amorphous SiO2 surface with an OH density of 4.1 nm⁻², bis(ethylcyclopentadienyl)ruthenium adsorbed on a full inhibitor layer of butyl(dimethylamino)dimethylsilane (bound by SiMe2(nBu)(NMe2) + H* → SiC6H15* + C2H7N; 2.1 per nm²), less one molecule per cell,, 1.45 nm² periodic slab model | transition-state theory on HSE06-D3(BJ)//r2SCAN+rVV10 (remark: not checked against measurements; one patch of a glass that a learned potential made; the slab has a lower form; with estimated vibrations) | Arrhenius Ea for molecular desorption at 250 °C: 1.05 eV | 150 °C rate constant for desorption as the intact molecule, as log10(k/s⁻¹): 5.7 | 250 °C rate constant for desorption as the intact molecule, as log10(k/s⁻¹): 8.1 | 350 °C rate constant for desorption as the intact molecule, as log10(k/s⁻¹): 9.7